clean (0001) facet of Ru, reaction Ru(tmm)(CO)3 → C7H5O3Ru* + H* (by C-H scission; Ru(tmm)(CO)3 = tricarbonyl(trimethylenemethane)ruthenium) at a full inhibitor layer of butyl(dimethylamino)dimethylsilane (bound by SiMe2(nBu)(NMe2) → SiC8H20N* + ½ H2; 1.9 per nm²), 1.57 nm² supercell by r2SCAN+rVV10 (remark: not checked against measurements; a higher saddle may lie on the way; the inhibitors move aside, over an unknown barrier; the top may be a constrained point on the way into the layer) -> transition-state energy relative to the separated reactants -0.08 eV, ΔE‡ shift of the TS level by the inhibitor (inhibited − uninhibited, best site on each) 3.55 eV
clean TiN(100), reaction Mo(cht)(CO)3 → Mo(cht)(CO)2* + CO* (and then CO leaves to the gas; Mo(cht)(CO)3 = tricarbonyl(cycloheptatriene)molybdenum) at a full inhibitor layer of bis(dimethylamino)dimethylsilane (bound by SiMe2(NMe2)2 → SiC4H12N* + C2H6N*; 1.1 per nm²), less one molecule per cell,, 1.78 nm² supercell by r2SCAN+rVV10 (remark: not checked against measurements; a spectator ligand has slipped on or left its metal) -> transition-state energy relative to the separated reactants -1.51 eV, activation barrier relative to the adsorbed state 0.66 eV, ΔE‡ shift of the TS level by the inhibitor (inhibited − uninhibited, best site on each) -0.45 eV